First-principles data

PET-OMat-S (machine-learned potential) gives a neutral germanium-on-silicon antisite defect (site 1 of 2) in Ge1 N4 Si2 in P2_1/m (relative to the pure elements, supercell of 28 atoms) a defect formation energy of 2.56 eV. PBE+D3(BJ) gives a neutral cadmium-on-magnesium antisite defect (site 1 of 2) in Cd1 Mg2 O6 Zn3 in Cm (relative to the pure elements, supercell of 24 atoms) (remark: doubtful: it includes the strain energy of another functional's geometry) a defect formation energy of 3.48 eV. PBE predicts that neutral copper in an interstitial position in C5 Si4 Sn1 in R3m (relative to the pure elements, supercell of 30 atoms) has a defect formation energy of 5.18 eV. rSCAN predicts that a neutral antimony interstitial in B3 P2 Sb1 in P3m1 (relative to the pure elements, supercell of 24 atoms) (remark: doubtful: it includes the strain energy of another functional's geometry) has a defect formation energy of 7.71 eV. PET-OMat-S (machine-learned potential) predicts that a neutral vacancy on the hafnium sublattice in C4 Hf1 Nb1 Ta2 in C2/m (relative to the pure elements, supercell of 32 atoms) has a defect formation energy of 5.11 eV. MACE-MPA-0 (machine-learned potential) predicts that a neutral O vacancy (next to 2 Ti) in Sr2TiTaO6 in P4/mmm (30-atom cell, from the pure elements) has a defect formation energy of 6.37 eV. r2SCAN+D3(BJ) predicts that a neutral vacancy on the selenium sublattice (site 1 of 4) in 4H-niobium diselenide in P-6m2 (selenium-rich, 36 atoms/cell) has a defect formation energy of 2.46 eV. PET-MAD-S 1.6 (machine-learned potential) gives neutral hydrogen in an interstitial position in As1 Cd2 P3 in C2 (relative to the pure elements, supercell of 24 atoms) a defect formation energy of 0.80 eV. PBEsol gives a neutral nitrogen interstitial in Ge5 N8 Si1 in I-4 (relative to the pure elements, supercell of 28 atoms) a defect formation energy of 3.77 eV. PBE predicts that a neutral Sb-on-Ga antisite (next to 1 As and 3 Sb) in Ga2AsSb in P3m1 (36-atom cell, from the pure elements) (remark: doubtful: it includes the strain energy of another functional's geometry) has a defect formation energy of 2.02 eV. LDA predicts that a neutral aluminum-on-gallium antisite defect (site 1 of 2) in Al2 Ga1 N3 in Cm (relative to the pure elements, supercell of 36 atoms) (remark: doubtful: it includes the strain energy of another functional's geometry) has a defect formation energy of -1.87 eV. SevenNet-l3i5+D3(BJ) (machine-learned potential) predicts that a neutral cadmium-on-tellurium antisite defect in wurtzite cadmium telluride (tellurium-rich, 36 atoms/cell) has a defect formation energy of 2.82 eV. PBEsol gives a neutral O vacancy in Na3VO4 in I-42m (32-atom cell, from the pure elements) a defect formation energy of 5.10 eV. SevenNet-l3i5 (machine-learned potential) predicts that a neutral iridium interstitial in F6 Ir1 Rb2 in P-3m1 (relative to the pure elements, supercell of 27 atoms) has a defect formation energy of 4.02 eV. PET-OMat-S (machine-learned potential) gives a neutral Pt vacancy in PtTe2 in P-3m1 (27-atom cell, Pt-rich) a defect formation energy of 2.47 eV. MACE-MPA-0 (machine-learned potential) predicts that a neutral H interstitial in rock-salt PbTe in Fm-3m (32-atom cell, Te-rich) has a defect formation energy of 0.94 eV. PBEsol predicts that a neutral platinum-on-germanium antisite defect in Ge1 Pt4 Si1 in C2/m (relative to the pure elements, supercell of 24 atoms) has a defect formation energy of 2.54 eV. PBE gives a neutral Nb-on-Mo antisite in NbMoSe4 in Cm (36-atom cell, from the pure elements) (remark: doubtful: it includes the strain energy of another functional's geometry) a defect formation energy of -0.57 eV. PBEsol gives a neutral O interstitial in MgZnO2 in R3m (28-atom cell, from the pure elements) a defect formation energy of 1.42 eV. r²SCAN predicts that a neutral As vacancy (site 4 of 4) in GaAlAs2 in P1 (32-atom cell, from the pure elements) has a defect formation energy of 4.43 eV. PBE gives a neutral Fe vacancy (next to 4 Al and 4 Fe) in Fe3Al in Fm-3m (32-atom cell, Al-rich) a defect formation energy of 0.91 eV. PBEsol predicts that a neutral vacancy on the nitrogen sublattice (site 1 of 2) in C2 Hf1 N2 Ti3 in Pmm2 (relative to the pure elements, supercell of 32 atoms) has a defect formation energy of 3.28 eV. optB88-vdW predicts that a neutral Te vacancy (site 1 of 3) in Bi4Se3Te3 in Cm (30-atom cell, from the pure elements) (remark: doubtful: it includes the strain energy of another functional's geometry) has a defect formation energy of 1.40 eV. SevenNet-l3i5 (machine-learned potential) predicts that a neutral vacancy on the oxygen sublattice (site 1 of 3) in Ba3 O7 Zr2 in I4/mmm (relative to the pure elements, supercell of 24 atoms) has a defect formation energy of 6.45 eV.